DFT results

At the PBE0-D3(BJ)/SMD//B3LYP-D4 with no outer waters level, the aqueous equilibrium [Ce(H2O)8]³⁺ + NO2⁻ ⇌ [Ce(NO2)(H2O)7]²⁺ + H2O (ligand, in any protonation state: nitrite) (remark: the same calculation in ωB97M-V/SMD missed its lab check; the method's mean absolute error on like measurements is 10.0 log units) shows a log10 of the binding constant at 25 °C of 5.1.
According to ωB97M-V/SMD//B3LYP-D4 with no outer waters, the reaction of [Fe(CN)(H2O)5]²⁺ with CN⁻ in water to give [Fe(CN)2(H2O)4]⁺ and H2O (ligand, in any protonation state: cyanide) (remark: this method missed its lab check; the method's mean absolute error on like measurements is 9.3 log units) has a log10 of the binding constant at 25 °C of 10.1 and a standard Gibbs energy of reaction at 25 °C of -57.7 kJ/mol.
According to r²SCAN-D4/SMD//B3LYP-D4 with no outer waters, the reaction [FeBr(H2O)5]²⁺(aq) + Br⁻(aq) ⇌ [FeBr2(H2O)4]⁺(aq) + H2O (remark: the same calculation in ωB97M-V/SMD missed its lab check; the method's mean absolute error on like measurements is 10.1 log units) has a log10 of the binding constant at 25 °C of 10.8.
At the ωB97M-V/SMD//B3LYP-D4 with 12 explicit outer waters level, the aqueous equilibrium [Ge(H2O)4]²⁺ + C6H4O2²⁻ ⇌ [Ge(C6H4O2)(H2O)] + 3 H2O (ligand, in any protonation state: catecholate) (remark: this method missed its lab check; the method's mean absolute error on like measurements is 2.5 log units) shows a log10 of the binding constant at 25 °C of 28.7 and a standard Gibbs energy of reaction at 25 °C of -164.1 kJ/mol.
At the LC-ωPBE-D3(BJ)/SMD//B3LYP-D4 with no outer waters level, the aqueous equilibrium [Ce(H2O)8]³⁺ + H2NSO3⁻ ⇌ [Ce(H2NSO3)(H2O)8]²⁺ (ligand, in any protonation state: sulfamate) (remark: the same calculation in ωB97M-V/SMD missed its lab check; the method's mean absolute error on like measurements is 10.4 log units) shows a log10 of the binding constant at 25 °C of 0.8.
At the PBE0-D3(BJ)/SMD//B3LYP-D4 with no outer waters level, coordination of the NO3⁻ anion to [Ru(NO3)(H2O)5]⁺ in water to yield neutral [Ru(NO3)2(H2O)4] and release one H2O (ligand, in any protonation state: nitrate) (remark: the same calculation in ωB97M-V/SMD missed its lab check; the method's mean absolute error on like measurements is 10.0 log units) shows a log10 of the binding constant at 25 °C of 2.6.